1. bare monoclinic ZrO2(-111), surface Zr atom (bonded to 6 O, and to N of the adsorbate; 1.0 Å below the adsorbate-free surface's top heavy atom; one of 3 alike) beside the adsorbed product of the step Hf(NEtMe)4 → Hf(NEtMe)3* + NEtMe*, coverage 0.75 per nm²: r2SCAN on r2SCAN+rVV10 geometries (remark: the product may have lower forms) Bader charge of Zr (ground state) 2.60 e, Bader charge of Zr (with the core hole, counting its charge) 2.63 e, range of the initial-state Zr 3d5/2 shifts over the like atoms (highest less lowest) 0.27 eV